orthorhombic Al$_2$Te$_2$Se in No. 44 | r²SCAN | density ρ 4.21 g/cc | energy above the convex hull of competing phases 28 meV/atom | E$_{coh}$ 3.54 eV/atom
tetragonal RhIr$_4$ (121) in No. 87 | r2SCAN+rVV10 | work function φ 5.5 eV
AgCdSb in F-43m, (210) surface | r²SCAN | E$_{surf}$ 0.6 J/m²
tetragonal Zr$_2$Au$_3$ in No. 129 | r2SCAN+rVV10 | E$_f$ -0.6 eV/atom
SmHfF7 in P21 | r²SCAN | E$_f$ -4.2 eV/atom
columbite cadmium metaniobate | r2SCAN+rVV10 | G 57 GPa | tensile modulus 151 GPa
hexagonal Zr$_5$SiSb$_3$ in No. 193 | r²SCAN | atomic volume 21 Å³/atom
trigonal Ti$_3$VAl$_2$N$_2$ in No. 156 | r²SCAN | E$_f$ -1.2 eV/atom
CaSbO3 in P21/c | HSE06 | magnetic moment 0.0 Bohr magnetons per atom
orthorhombic Y$_3$GaO (110) in No. 63 | r2SCAN+rVV10 | work function φ 2.9 eV
monoclinic Sc$_8$RuCu$_2$ in No. 12 | r²SCAN | E$_f$ -0.3 eV/atom
orthorhombic Zr$_3$Pd in No. 63 | r²SCAN | atomic volume 21 Å³/atom
orthorhombic Zr$_4$PdCu$_3$ (110) in No. 25 | r²SCAN | E$_{surf}$ 1.7 J/m²
B2 OsAl | r2SCAN-L | density ρ 13.28 g/cc | DOS at E$_F$ 0.66 per eV per atom; vs measured: density 13.288 g/cm³ (X-ray)
Cr3AlC2 in P63/mmc, (10-10) surface | the study of adsorption in HSE06+D4 (starting from r2SCAN's structures) | E$_{ads}$(O) from HSE06+D4 -1.40 eV
tetragonal LaMg$_2$Si$_2$ in No. 123 | r²SCAN | minimum swap energy ΔE$_{swap}$ over pairs of unlike atoms 2.37 eV
tetragonal Nd$_2$Ti$_2$O$_5$Se$_2$ in No. 139 | r²SCAN | atomic volume 17 Å³/atom
tetragonal ZrTi$_2$Co in No. 123 | r²SCAN | mean surface energy of the equilibrium morphology 1.85 J/m² | fractional area of the dominant set of symmetry-equivalent faces on the Wulff polyhedron 37 % | ECS flatness 1.12 | Wulff shape elongation 1 | equilibrium morphology sphericity 0.94 | formation energy E$_f$ of 5 nm NPs 0.105 eV/atom
monoclinic TiW$_2$O$_8$ in No. 15 | QSGW with the vertex | E$_g$ (QSGW with vertex corrections) 4.71 eV | vertex-corrected QSGW direct band gap 4.71 eV
tetragonal Mg$_2$Rh$_5$SiB$_2$ (311) in No. 127 | r²SCAN | work function φ 4.4 eV
triclinic Ag$_4$CuIr$_3$(SO$_4$)$_8$ in No. 2 | r²SCAN | density ρ 5.07 g/cc | energy above the convex hull of competing phases 3 meV/atom | E$_{coh}$ 4.25 eV/atom | DOS at E$_F$ 0.18 per eV per atom
monoclinic SrBiO$_3$, neutral vacancy on the bismuth sublattice | r²SCAN | vacancy-induced change in total magnetic moment 0.00 μ_B
cubic LiMgPdSb (100) in No. 216 | r2SCAN+rVV10 | E$_{surf}$ 0.8 J/m²
thortveitite-type indium disilicate (110) | r²SCAN | E$_{surf}$ 1.0 J/m²